DFT results

crystal & space group & case & functional & remark & result \\
\hline
InGaSe2 & R3m & sheet, 1 layer & r²SCAN & doubtful & ionisation energy 6.4 eV \\
NaBiO$_{2}$ & P2$_{1}$/m, No. 11 & (001) face, slab thickness = 12.9 Å & r²SCAN & doubtful: the cells may differ in a second way, such as a distortion that only some of them made, so their differences needn't come from the stated change & specific surface energy -0.5 J/m² \\